{"formula": "SiC", "sg": "F4̄3m, No. 216", "case": "30° Shockley partial dislocation, Burgers vector 1/6⟨112⟩, line along ⟨110⟩, glide plane (111), core structure: shuffle set, without the glide set's core column, dipole array with cores 14 Å apart", "xc": "dielectric-dependent r2SCAN hybrid on r2SCAN geometries", "remark": "the same calculation in HSE06 missed its lab check; the cell has little or no gap, so it may not be converged; bands overlap or are partly filled", "energy of the highest occupied state above the bulk valence band maximum, taken over both cores, for a bulk band gap of 2.6 eV [eV]": 1.53, "lowest unoccupied level relative to the bulk VBM (over both cores, bulk band gap 2.6 eV) [eV]": 2.07}
{"formula": "an antiparallel bilayer of SnSe2 on GaSe in AbbA CbA stacking", "case": "sites lettered from the bottom, anions in capitals, strained to a common lattice", "xc": "HSE06 on r2SCAN+rVV10 geometries", "remark": "not checked against measurements", "computed VBM–CBM gap [eV]": 1.16}